Calculated properties

Ca$_3$Pd$_7$Ag$_2$ [#12], neutral point defect Ag$_\text{i}$, 36-atom cell, μ$_i$ = μ$_i$(pure element) / r2SCAN+SOC (remark: doubtful: it includes the strain energy of another functional's geometry) / ΔE$_f$ 1.01 eV
NaAlSi [#129], neutral point defect Al$_\text{Na}$, 24-atom cell, μ$_i$ = μ$_i$(pure element) / LDA (remark: doubtful: it includes the strain energy of another functional's geometry) / ΔE$_f$ 1.41 eV
Ga$_2$Al$_4$P$_3$Sb$_3$ [#6], neutral point defect Al$_\text{Sb}$ (next to 4 Al), 48-atom cell, μ$_i$ = μ$_i$(pure element) / TM (remark: doubtful: it includes the strain energy of another functional's geometry) / ΔE$_f$ 2.16 eV
MnAgBr3 [C2/m, monoclinic], neutral Mn antisite on the Ag site (Mn_Ag), 30-atom supercell, referenced to the pure elements / r2SCAN (remark: doubtful: it includes the strain energy of another functional's geometry) / ΔE$_f$ 0.30 eV
Zr2PbO2 [I4/mmm], neutral Zr-on-Pb antisite, 25-atom cell, from the pure elements / PBEsol / ΔE$_f$ 1.41 eV
W2Mo [Cmmm], neutral Mo vacancy, 24-atom cell, W-rich / r2SCAN / ΔE$_f$ 3.75 eV
Sr$_3$La$_3$ScSe$_8$ [#166], neutral point defect V$_\text{La}$, 30-atom cell, μ$_i$ = μ$_i$(pure element) / r2SCAN+D3(BJ)-ATM / ΔE$_f$ 2.94 eV
CaMg14Zr [P4/mmm], neutral Ca-on-Mg antisite (site 4 of 5), 32-atom cell, from the pure elements / LDA (remark: doubtful: it includes the strain energy of another functional's geometry) / ΔE$_f$ 0.08 eV